Crystal, Space group, System, Functional, Result, measured
spinel CuCr₄FeS₈, -, -, revPBE, magnetization M 0.51 Bohr magnetons per atom, "Fe0.5Cu0.5Cr2S4 (alloy, cation-ordered spinel, F-43m): saturation moment per atom = 0.247 μB (298 K, room temperature, not low-temperature saturation, vibrating sample magnetometer)"
Ba₂LaRu₃O₉, P-3m1, -, LDA, crystallographic density Dx 7.840 g/cc; avg. NN distance rNN 2.116 angstrom; a-axis lattice constant 5.579 angstrom; c lattice constant 6.763 angstrom; average of the 6 shortest interatomic distances from the Ru site 1.970 angstrom, -
La2RuAlO6, C2/m, -, optB88-vdW, magnetization M 0.10 Bohr magnetons per atom, -
ordered Mg₀.₅Zn₀.₅O, P3m1, "+3% uniaxial strain along [0001], other dimensions held", vdW-DF-C09, ΔE vs. the undeformed cell 5.042 meV/atom; uniaxial tensile stress (negative in compression) 4.532 GPa, -
HfW₂Mo₃C₆, P3m1, -, r2SCAN, heat of formation -0.20 eV atom⁻¹, -
Pb3ZrHf2O9, Pmm2, -, SevenNet-l3i5 (machine-learned potential), mean atomic volume 14.7 Å³/atom, -
AuCo₂BiO₄, C2/m, -3% biaxial strain in the (001) plane, PBEsol, a-axis lattice constant 12.79 angstrom; lattice constant b 2.865 angstrom; c lattice constant 5.061 angstrom; crystallographic density Dx 10.57 g/cc; avg. NN distance rNN 1.992 angstrom; shortest bond length from Bi to its first coordination sphere 2.281 angstrom, -
In₂Al₃PSb₄, R3m, -, PBE, heat of formation -0.15 eV atom⁻¹, -